Calculations on Sc2P3N7 (P-421m, No. 113) with r2SCAN shifted to the HSE06 gap yield an energy at which direct absorption first reaches 1 per micrometre of 4.76 eV, a computed absorption onset relative to the band gap of 0.57 eV, an energy at which direct absorption first reaches 10 per micrometre of 5.00 eV, a direct absorption coefficient at 589 nm of 0.00 per μm and an ideal solar cell efficiency for a 0.5 μm thick absorber with direct absorption only of 0.0 %.